Relaxed structures from a DFT study of these cases:
- (dimethylamino)dimethyl(octyl)silane adsorbed on amorphous HfO2 with 6.7 OH per nm²
- the reaction SiMe2(nOct)(NMe2) → SiMe2(nOct)* + NMe2* (SiMe2(nOct)(NMe2) = (dimethylamino)dimethyl(octyl)silane) on amorphous HfO2 with 6.7 OH per nm²
- the reaction O-H* + SiMe2(nOct)(NMe2) → O-SiMe2(nOct)* + HNMe2 (SiMe2(nOct)(NMe2) = (dimethylamino)dimethyl(octyl)silane) on amorphous HfO2 with 6.7 OH per nm²

They can include metastable forms and reference structures, such as a clean host or a free molecule. Learned potentials proposed many of the starting structures, and made any amorphous part.

A slab (C12H57Hf56NO126Si), relaxed in r2SCAN+rVV10 with the first 98 atoms held:
253
Lattice="15.2472 0 0 -0.319 15.6743 0 0 0 35" pbc="T T F"
H 7.604 2.005 6
H -0.179 9.842 6
O 8.225 2.324 6.655
O 0.442 10.161 6.655
H 1.45 0.731 7.021
H 4.524 0.804 7.006
H 8.914 8.568 7.021
H 11.988 8.641 7.006
O 8.821 7.727 7.479
O 1.038 15.564 7.479
O 3.826 1.022 7.627
O 11.291 8.86 7.627
H 10.919 1.131 7.691
H 3.136 8.968 7.691
O 7.547 5.319 7.87
O -0.236 13.156 7.87
O 5.129 7.232 8.066
O 12.593 15.069 8.066
Hf 7.816 3.453 8.209
H 10.625 4.383 8.22
Hf 0.032 11.29 8.209
H 2.842 12.22 8.22
O 5.897 3.012 8.3
O 10.089 3.586 8.312
O 13.361 10.85 8.3
O 2.306 11.423 8.312
O 10.721 0.922 8.61
Hf 7.031 7.106 8.558
O 2.938 8.759 8.61
Hf 14.495 14.944 8.558
O 2.511 3.734 8.75
O 9.975 11.571 8.75
O 11.856 6.194 8.916
Hf 10.344 7.409 8.914
O 4.073 14.031 8.916
Hf 2.561 15.247 8.914
Hf 4.123 2.649 8.981
H 1.353 7.215 8.958
Hf 11.587 10.486 8.981
H 8.817 15.052 8.958
O 14.827 1.235 9.287
O 7.044 9.072 9.287
O 0.89 6.638 9.578
O 8.354 14.475 9.578
O 14.596 4.25 9.751
Hf 4.214 7.455 9.782
O 6.813 12.088 9.751
Hf 11.678 15.292 9.782
O 8.764 6.704 9.932
O 0.981 14.541 9.932
Hf 10.463 2.474 10.042
Hf 2.68 10.312 10.042
O 3.262 1.059 10.13
O 8.433 2.797 10.117
Hf 1.417 4.688 10.109
O 10.726 8.896 10.13
O 0.65 10.634 10.117
Hf 8.881 12.526 10.109
Hf 13.088 5.505 10.356
O 3.423 5.713 10.39
O 6.07 6.754 10.431
Hf 5.305 13.342 10.356
O 10.887 13.55 10.39
O 13.534 14.591 10.431
O 11.571 4.074 10.567
O 3.788 11.911 10.567
O 12.37 1.489 10.836
Hf 14.381 2.308 10.78
O 4.586 9.326 10.836
Hf 6.598 10.145 10.78
O 4.514 3.097 10.872
O 11.978 10.934 10.872
O 10.217 0.44 10.973
O 13.995 7.212 10.951
O 2.434 8.277 10.973
O 6.212 15.049 10.951
O 1.076 2.909 11.216
O 8.54 10.746 11.216
O 6.831 4.718 11.661
Hf 7.788 6.702 11.7
Hf 0.68 7.495 11.69
O 14.295 12.555 11.661
Hf 0.005 14.54 11.7
Hf 8.144 15.332 11.69
Hf 4.758 4.939 11.828
Hf 12.222 12.776 11.828
Hf 2.804 2.056 11.92
Hf 10.268 9.893 11.92
O 0.854 5.526 11.956
O 8.318 13.363 11.956
O 11.955 6.266 12.061
O 4.172 14.104 12.061
O 10.081 2.694 12.168
Hf 8.046 3.218 12.179
O 13.575 4.257 12.203
O 2.298 10.531 12.168
Hf 0.263 11.055 12.179
O 5.792 12.094 12.203
O 1.744 0.348 12.339
O 14.603 0.877 12.254
O 7.278 1.347 12.329
O 9.202 8.186 12.335
O 6.811 8.722 12.261
O 14.744 9.183 12.331
O 1.409 13.024 12.548
O 3.049 4.078 12.599
Hf 11.312 4.389 12.638
O 9.192 5.188 12.551
O 10.513 11.916 12.6
Hf 3.523 12.23 12.633
Hf 11.374 0.889 12.746
Hf 3.597 8.731 12.741
O 4.589 6.864 12.787
Hf 13.141 7.797 12.777
O 12.052 14.701 12.791
Hf 5.359 15.642 12.763
O 4.215 1.244 13.165
O 11.685 9.089 13.158
O 9.629 0.073 13.468
O 12.139 2.619 13.489
O 1.854 7.912 13.462
O 4.35 10.465 13.493
Hf 14.96 4.726 13.598
O 14.558 6.73 13.599
Hf 7.171 12.569 13.612
O 6.753 14.568 13.609
O 7.349 6.656 13.726
O 14.812 14.495 13.729
O 5.153 4.564 13.92
O 12.615 12.401 13.921
Hf 0.578 0.928 13.989
Hf 8.039 8.769 13.986
O 2.188 2.275 14.246
O 14.931 2.76 14.226
O 7.884 3.57 14.246
O 9.65 10.11 14.236
O 0.103 11.409 14.245
O 7.146 10.603 14.251
O 10.698 4.793 14.533
O 2.918 12.654 14.528
Hf 3.081 4.213 14.586
Hf 10.544 12.047 14.586
Hf 5.474 6.686 14.743
O 11.815 0.538 14.836
O 1.386 5.265 14.808
Hf 8.752 5.512 14.758
O 4.039 8.378 14.83
O 8.852 13.108 14.801
Hf 0.955 13.347 14.759
Hf 12.936 14.521 14.752
H 15.009 7.137 14.903
H 7.216 14.991 14.928
O 5.939 1.396 15.021
O 13.417 9.228 15.011
Hf 13.144 2.318 15.141
O 13.42 4.494 15.077
O 9.442 7.584 15.065
Hf 5.35 10.151 15.144
O 5.638 12.329 15.107
O 1.663 15.422 15.074
Hf 3.675 1.025 15.17
O 12.239 7.082 15.241
Hf 11.141 8.861 15.158
O 4.46 14.922 15.325
O 14.252 0.578 15.387
Hf 6.192 3.426 15.378
Hf 2.193 7.301 15.365
O 6.47 8.413 15.381
Hf 13.655 11.256 15.378
Hf 9.659 15.127 15.377
O 3.735 5.952 15.619
O 11.198 13.78 15.625
O 4.109 3.038 15.836
O 0.137 7.394 15.824
O 11.579 10.857 15.825
O 7.589 15.243 15.846
O 6.819 5.372 15.862
O 14.281 13.207 15.861
Hf 11.903 5.295 16.084
Hf 4.094 13.103 16.093
O 11.974 3.111 16.693
O 9.797 5.348 16.714
O 4.178 10.942 16.691
O 1.984 13.143 16.709
Hf 6.263 0.318 16.808
Hf 13.756 8.146 16.795
H 11.231 2.53 16.947
H 0.167 3.983 16.854
O 2.286 8.596 16.891
O 10.099 0.687 16.951
H 3.442 10.351 16.953
H 7.856 10.747 17.025
H 0.868 2.395 17.243
O 6.667 2.45 17.174
O 11.681 8.646 17.238
O 14.138 10.284 17.17
O 4.202 0.878 17.261
H 9.422 5.844 17.448
H 8.31 8.315 17.382
H 9.326 0.747 17.532
H 14.393 2.671 17.504
H 1.531 8.617 17.501
H 1.59 13.594 17.459
H 4.161 1.774 17.616
C 0.133 3.144 17.553
O 13.124 6.202 17.557
H 9.488 10.534 17.648
O 5.221 14.068 17.622
H 11.604 9.506 17.668
H 6.006 9.244 17.839
H 2.364 5.644 17.875
H 4.252 7.578 17.875
C 8.43 10.402 17.893
H 7.142 2.631 17.988
H 6.577 6.737 17.954
H 14.622 10.467 17.979
C 8.09 8.957 18.242
H 4.647 5.097 18.326
H 13.683 5.778 18.25
O 7.389 0.408 18.492
O 14.905 8.245 18.463
H 5.533 13.769 18.477
C 6.625 8.784 18.62
H 8.2 11.076 18.723
C 4.664 7.197 18.815
C 6.183 7.334 18.786
C 2.65 5.619 18.934
H 15.094 7.439 18.95
C 4.17 5.776 19.045
H 7.363 15.318 18.99
H 12.85 3.572 19.103
H 8.731 8.613 19.062
H 2.791 3.496 19.228
Si 0.425 3.659 19.323
H 2.164 6.487 19.396
H 6.405 9.351 19.534
C 2.157 4.324 19.583
H 4.249 7.851 19.594
N 14.419 4.843 19.74
H 6.618 6.915 19.703
C 13.09 4.244 19.929
H 12.329 5.03 19.951
H 4.486 5.441 20.041
H 1.077 1.444 20.205
H 14.572 1.614 20.245
C 0.264 2.145 20.414
H 2.346 4.366 20.664
H 0.457 6.183 20.747
H 13.021 3.681 20.869
C 14.711 5.745 20.855
H 13.978 6.558 20.879
H 0.319 2.4 21.476
H 14.671 5.234 21.829

A slab (C12H57Hf56NO126Si), relaxed in r2SCAN+rVV10 with the first 98 atoms held:
253
Lattice="15.2472 0 0 -0.319 15.6743 0 0 0 35" pbc="T T F"
H 7.604 2.005 6
H -0.179 9.842 6
O 8.225 2.324 6.655
O 0.442 10.161 6.655
H 1.45 0.731 7.021
H 4.524 0.804 7.006
H 8.914 8.568 7.021
H 11.988 8.641 7.006
O 8.821 7.727 7.479
O 1.038 15.564 7.479
O 3.826 1.022 7.627
O 11.291 8.86 7.627
H 10.919 1.131 7.691
H 3.136 8.968 7.691
O 7.547 5.319 7.87
O -0.236 13.156 7.87
O 5.129 7.232 8.066
O 12.593 15.069 8.066
Hf 7.816 3.453 8.209
H 10.625 4.383 8.22
Hf 0.032 11.29 8.209
H 2.842 12.22 8.22
O 5.897 3.012 8.3
O 10.089 3.586 8.312
O 13.361 10.85 8.3
O 2.306 11.423 8.312
O 10.721 0.922 8.61
Hf 7.031 7.106 8.558
O 2.938 8.759 8.61
Hf 14.495 14.944 8.558
O 2.511 3.734 8.75
O 9.975 11.571 8.75
O 11.856 6.194 8.916
Hf 10.344 7.409 8.914
O 4.073 14.031 8.916
Hf 2.561 15.247 8.914
Hf 4.123 2.649 8.981
H 1.353 7.215 8.958
Hf 11.587 10.486 8.981
H 8.817 15.052 8.958
O 14.827 1.235 9.287
O 7.044 9.072 9.287
O 0.89 6.638 9.578
O 8.354 14.475 9.578
O 14.596 4.25 9.751
Hf 4.214 7.455 9.782
O 6.813 12.088 9.751
Hf 11.678 15.292 9.782
O 8.764 6.704 9.932
O 0.981 14.541 9.932
Hf 10.463 2.474 10.042
Hf 2.68 10.312 10.042
O 3.262 1.059 10.13
O 8.433 2.797 10.117
Hf 1.417 4.688 10.109
O 10.726 8.896 10.13
O 0.65 10.634 10.117
Hf 8.881 12.526 10.109
Hf 13.088 5.505 10.356
O 3.423 5.713 10.39
O 6.07 6.754 10.431
Hf 5.305 13.342 10.356
O 10.887 13.55 10.39
O 13.534 14.591 10.431
O 11.571 4.074 10.567
O 3.788 11.911 10.567
O 12.37 1.489 10.836
Hf 14.381 2.308 10.78
O 4.586 9.326 10.836
Hf 6.598 10.145 10.78
O 4.514 3.097 10.872
O 11.978 10.934 10.872
O 10.217 0.44 10.973
O 13.995 7.212 10.951
O 2.434 8.277 10.973
O 6.212 15.049 10.951
O 1.076 2.909 11.216
O 8.54 10.746 11.216
O 6.831 4.718 11.661
Hf 7.788 6.702 11.7
Hf 0.68 7.495 11.69
O 14.295 12.555 11.661
Hf 0.005 14.54 11.7
Hf 8.144 15.332 11.69
Hf 4.758 4.939 11.828
Hf 12.222 12.776 11.828
Hf 2.804 2.056 11.92
Hf 10.268 9.893 11.92
O 0.854 5.526 11.956
O 8.318 13.363 11.956
O 11.955 6.266 12.061
O 4.172 14.104 12.061
O 10.081 2.694 12.168
Hf 8.046 3.218 12.179
O 13.575 4.257 12.203
O 2.298 10.531 12.168
Hf 0.263 11.055 12.179
O 5.792 12.094 12.203
O 1.738 0.348 12.336
O 14.596 0.88 12.257
O 7.277 1.346 12.33
O 9.198 8.188 12.337
O 6.808 8.727 12.268
O 14.744 9.183 12.329
O 9.188 5.183 12.54
O 1.409 13.024 12.55
O 3.046 4.078 12.594
Hf 11.301 4.394 12.63
O 10.512 11.915 12.597
Hf 3.524 12.231 12.634
Hf 11.374 0.894 12.747
Hf 3.598 8.73 12.739
O 4.589 6.864 12.786
Hf 13.143 7.804 12.765
O 12.049 14.702 12.791
Hf 5.362 15.644 12.767
O 4.208 1.237 13.161
O 11.676 9.076 13.162
O 9.628 0.076 13.468
O 12.128 2.629 13.501
O 1.85 7.91 13.463
O 4.351 10.464 13.489
Hf 14.944 4.727 13.615
O 14.536 6.728 13.61
Hf 7.169 12.567 13.611
O 6.754 14.565 13.611
O 7.35 6.658 13.735
O 14.808 14.493 13.727
O 5.151 4.566 13.912
O 12.614 12.403 13.919
Hf 0.571 0.927 13.987
Hf 8.041 8.767 13.995
O 2.18 2.274 14.244
O 14.924 2.76 14.237
O 7.893 3.57 14.246
O 9.651 10.112 14.239
O 0.1 11.407 14.242
O 7.149 10.602 14.262
O 10.711 4.855 14.511
O 2.913 12.64 14.532
Hf 3.076 4.213 14.577
Hf 10.543 12.049 14.583
Hf 5.474 6.687 14.746
O 11.811 0.539 14.836
O 1.381 5.264 14.804
Hf 8.747 5.517 14.784
O 4.04 8.376 14.825
O 8.851 13.111 14.799
Hf 0.953 13.346 14.759
Hf 12.933 14.522 14.75
H 15.001 7.131 14.922
H 7.216 14.982 14.931
O 5.941 1.379 15.002
O 13.414 9.226 15.008
O 13.421 4.482 15.126
O 9.446 7.587 15.073
Hf 5.35 10.148 15.141
O 5.632 12.33 15.1
O 1.658 15.417 15.067
Hf 3.668 1.019 15.165
Hf 13.135 2.316 15.151
Hf 11.143 8.859 15.169
O 12.239 7.085 15.325
O 4.454 14.915 15.324
O 14.248 0.575 15.388
Hf 6.19 3.416 15.359
Hf 2.189 7.301 15.361
O 6.469 8.415 15.403
Hf 13.653 11.258 15.375
Hf 9.656 15.13 15.374
O 3.728 5.951 15.609
O 11.195 13.783 15.624
O 4.117 3.028 15.807
O 0.131 7.386 15.84
O 11.578 10.865 15.822
O 7.588 15.236 15.849
O 6.802 5.359 15.863
O 14.279 13.205 15.859
Hf 11.859 5.269 16.104
Hf 4.091 13.097 16.094
O 11.928 3.09 16.684
O 9.776 5.285 16.702
O 4.2 10.931 16.707
O 1.983 13.144 16.71
Hf 6.254 0.314 16.799
Hf 13.741 8.152 16.799
O 10.087 0.711 16.938
H 11.193 2.49 16.925
H 0.409 2.563 16.861
O 2.295 8.623 16.871
H 3.462 10.338 16.958
O 6.645 2.441 17.156
O 14.142 10.285 17.165
O 4.194 0.872 17.251
O 11.691 8.699 17.251
H 9.31 0.76 17.517
H 0.281 4.942 17.484
H 1.537 8.662 17.476
H 1.593 13.605 17.457
H 4.136 1.756 17.633
H 2.517 3.804 17.557
H 9.419 5.445 17.608
O 13.051 6.22 17.607
O 5.218 14.065 17.622
H 11.616 9.573 17.651
C -0.003 2.84 17.836
H 14.152 2.836 17.776
H 4.399 7.474 17.882
H 7.124 2.627 17.967
H 4.537 5.02 17.963
H 2.299 6.273 17.993
H 14.63 10.464 17.972
H 6.666 6.321 18.122
C 0.529 4.204 18.258
H 13.569 5.802 18.298
O 7.381 0.421 18.487
H 0.282 2.056 18.542
C 2.038 4.196 18.464
H 9.173 8.196 18.507
O 14.894 8.245 18.467
H 5.506 13.785 18.492
H 6.613 8.004 18.571
H 8.881 3.274 18.827
C 2.625 5.565 18.766
C 4.149 5.574 18.826
C 4.737 6.98 18.8
H 11.041 4.224 18.934
C 6.262 7.012 18.872
H -0.052 7.481 18.963
H 7.356 15.333 18.988
H 0.041 4.525 19.19
H 2.297 3.491 19.266
H 7.441 4.212 19.299
C 8.484 4.002 19.547
N 9.269 5.228 19.474
H 11.277 5.849 19.601
H 4.318 7.575 19.623
C 9.429 8.152 19.569
H 10.518 8.168 19.636
C 10.685 4.936 19.689
H 4.477 5.032 19.722
H 2.212 5.955 19.706
H 9.05 9.057 20.051
C 6.82 6.691 20.263
Si 8.683 6.641 20.362
H 8.515 3.525 20.538
H 6.41 5.749 20.643
H 10.877 4.485 20.674
H 6.483 7.457 20.975
C 9.21 6.525 22.158
H 10.296 6.534 22.268
H 8.835 5.612 22.628
H 8.817 7.37 22.729

A slab (C12H57Hf56NO126Si), relaxed in r2SCAN+rVV10 with the first 98 atoms held:
253
Lattice="15.2472 0 0 -0.319 15.6743 0 0 0 35" pbc="T T F"
H 7.604 2.005 6
H -0.179 9.842 6
O 8.225 2.324 6.655
O 0.442 10.161 6.655
H 1.45 0.731 7.021
H 4.524 0.804 7.006
H 8.914 8.568 7.021
H 11.988 8.641 7.006
O 8.821 7.727 7.479
O 1.038 15.564 7.479
O 3.826 1.022 7.627
O 11.291 8.86 7.627
H 10.919 1.131 7.691
H 3.136 8.968 7.691
O 7.547 5.319 7.87
O -0.236 13.156 7.87
O 5.129 7.232 8.066
O 12.593 15.069 8.066
Hf 7.816 3.453 8.209
H 10.625 4.383 8.22
Hf 0.032 11.29 8.209
H 2.842 12.22 8.22
O 5.897 3.012 8.3
O 10.089 3.586 8.312
O 13.361 10.85 8.3
O 2.306 11.423 8.312
O 10.721 0.922 8.61
Hf 7.031 7.106 8.558
O 2.938 8.759 8.61
Hf 14.495 14.944 8.558
O 2.511 3.734 8.75
O 9.975 11.571 8.75
O 11.856 6.194 8.916
Hf 10.344 7.409 8.914
O 4.073 14.031 8.916
Hf 2.561 15.247 8.914
Hf 4.123 2.649 8.981
H 1.353 7.215 8.958
Hf 11.587 10.486 8.981
H 8.817 15.052 8.958
O 14.827 1.235 9.287
O 7.044 9.072 9.287
O 0.89 6.638 9.578
O 8.354 14.475 9.578
O 14.596 4.25 9.751
Hf 4.214 7.455 9.782
O 6.813 12.088 9.751
Hf 11.678 15.292 9.782
O 8.764 6.704 9.932
O 0.981 14.541 9.932
Hf 10.463 2.474 10.042
Hf 2.68 10.312 10.042
O 3.262 1.059 10.13
O 8.433 2.797 10.117
Hf 1.417 4.688 10.109
O 10.726 8.896 10.13
O 0.65 10.634 10.117
Hf 8.881 12.526 10.109
Hf 13.088 5.505 10.356
O 3.423 5.713 10.39
O 6.07 6.754 10.431
Hf 5.305 13.342 10.356
O 10.887 13.55 10.39
O 13.534 14.591 10.431
O 11.571 4.074 10.567
O 3.788 11.911 10.567
O 12.37 1.489 10.836
Hf 14.381 2.308 10.78
O 4.586 9.326 10.836
Hf 6.598 10.145 10.78
O 4.514 3.097 10.872
O 11.978 10.934 10.872
O 10.217 0.44 10.973
O 13.995 7.212 10.951
O 2.434 8.277 10.973
O 6.212 15.049 10.951
O 1.076 2.909 11.216
O 8.54 10.746 11.216
O 6.831 4.718 11.661
Hf 7.788 6.702 11.7
Hf 0.68 7.495 11.69
O 14.295 12.555 11.661
Hf 0.005 14.54 11.7
Hf 8.144 15.332 11.69
Hf 4.758 4.939 11.828
Hf 12.222 12.776 11.828
Hf 2.804 2.056 11.92
Hf 10.268 9.893 11.92
O 0.854 5.526 11.956
O 8.318 13.363 11.956
O 11.955 6.266 12.061
O 4.172 14.104 12.061
O 10.081 2.694 12.168
Hf 8.046 3.218 12.179
O 13.575 4.257 12.203
O 2.298 10.531 12.168
Hf 0.263 11.055 12.179
O 5.792 12.094 12.203
O 14.614 0.88 12.259
O 7.297 1.352 12.349
O 9.196 8.193 12.339
O 6.811 8.739 12.269
O 14.738 9.186 12.328
O 1.764 0.34 12.352
O 3.046 4.088 12.599
Hf 11.308 4.39 12.634
O 9.194 5.203 12.554
O 10.514 11.916 12.6
Hf 3.535 12.225 12.632
O 1.403 13.029 12.552
Hf 11.383 0.891 12.741
O 4.583 6.874 12.796
Hf 13.141 7.807 12.76
Hf 3.58 8.729 12.752
O 12.063 14.699 12.794
Hf 5.336 15.594 12.826
O 4.304 1.359 13.142
O 11.671 9.073 13.166
O 9.659 0.077 13.476
O 12.137 2.625 13.495
O 1.834 7.913 13.467
O 4.366 10.457 13.484
Hf 14.957 4.731 13.607
O 14.532 6.726 13.603
Hf 7.19 12.586 13.592
O 6.849 14.599 13.605
O 7.34 6.672 13.727
O 14.817 14.497 13.732
O 5.151 4.572 13.919
O 12.619 12.399 13.922
Hf 0.583 0.927 13.996
Hf 8.027 8.785 13.991
O 2.2 2.264 14.218
O 7.887 3.588 14.246
O 9.649 10.119 14.243
O 0.096 11.4 14.244
O 14.942 2.765 14.255
O 7.148 10.626 14.291
O 10.697 4.801 14.533
O 2.88 12.553 14.529
Hf 3.091 4.2 14.584
Hf 10.546 12.05 14.586
Hf 5.463 6.707 14.746
O 11.841 0.538 14.833
O 1.396 5.265 14.801
Hf 8.742 5.525 14.754
O 8.867 13.124 14.808
Hf 0.953 13.327 14.752
Hf 12.948 14.522 14.753
O 4.398 14.89 14.784
H 14.99 7.157 14.914
O 4.004 8.387 14.853
O 13.399 9.225 15.014
O 5.63 12.386 15.043
H 7.251 15.011 14.958
Hf 3.697 1.011 15.104
O 6.002 1.397 15.111
Hf 13.145 2.313 15.143
O 13.42 4.492 15.097
O 9.434 7.592 15.072
O 1.655 15.439 15.093
Hf 11.133 8.862 15.172
Hf 5.336 10.194 15.153
O 12.237 7.079 15.328
O 14.267 0.58 15.409
Hf 6.193 3.449 15.363
Hf 2.191 7.267 15.382
O 6.445 8.438 15.378
Hf 13.649 11.252 15.379
Hf 9.692 15.136 15.379
O 3.744 5.931 15.626
O 11.217 13.78 15.632
O 4.122 2.991 15.815
O 0.116 7.4 15.834
O 11.576 10.867 15.832
O 6.814 5.394 15.856
O 14.293 13.198 15.862
O 7.633 15.266 15.88
Hf 4.11 13.29 15.952
Hf 11.878 5.261 16.091
O 12.004 3.096 16.716
O 9.77 5.323 16.711
O 4.233 11.11 16.683
O 2.042 13.248 16.69
Hf 13.725 8.144 16.803
Hf 6.403 0.453 16.891
H 1.546 2.757 16.919
O 10.168 0.699 16.957
H 11.284 2.492 16.991
O 2.308 8.356 17.042
H 7.78 11.783 16.987
O 4.282 0.479 17.096
H 8.673 9.467 17.128
H 3.494 10.604 17.054
O 6.74 2.576 17.195
O 14.146 10.269 17.166
O 11.668 8.699 17.257
H 1.68 13.849 17.348
H 6.3 13.493 17.438
O 5.528 14.071 17.394
H 9.391 5.807 17.451
H 9.436 0.763 17.587
H 1.223 4.35 17.591
O 13.007 6.217 17.622
H 1.526 8.436 17.609
H 11.598 9.58 17.642
H 9.425 11.847 17.61
H 7.315 7.511 17.676
H 6.252 9.822 17.736
C 1.255 3.283 17.833
C 8.415 11.492 17.831
H 3.744 0.837 17.882
H 4.863 7.748 17.949
H 7.156 2.859 18.013
C 8.375 9.985 18.049
H 14.625 10.446 17.979
H 1.098 0.535 18.127
H 0.233 2.976 18.076
H 5.947 5.481 18.117
H 4.565 3.445 18.231
H 3.454 5.691 18.195
H 13.295 5.933 18.49
O 14.844 8.223 18.497
C 7 9.48 18.464
O 7.471 0.584 18.599
C 6.912 7.965 18.589
H 8.069 12.024 18.724
C 5.49 7.455 18.802
H 9.112 9.694 18.806
C 1.645 0.31 19.044
C 5.437 5.942 18.971
H -0.147 7.46 19.017
H 1.684 14.95 18.99
C 4.062 3.828 19.126
C 4.028 5.36 19.067
H 7.268 15.479 19.148
N 2.795 1.202 19.202
Si 2.427 2.943 19.25
H 7.551 7.635 19.419
H 6.703 9.953 19.408
H 5.043 7.947 19.675
H 0.949 0.358 19.892
H 6.006 5.653 19.865
H 3.52 5.769 19.95
H 4.684 3.524 19.978
H 3.718 15.38 20.001
C 3.68 0.707 20.262
H 4.551 1.354 20.361
C 1.572 3.369 20.862
H 1.284 4.423 20.873
H 0.665 2.78 21.014
H 3.174 0.645 21.235
H 2.228 3.206 21.721
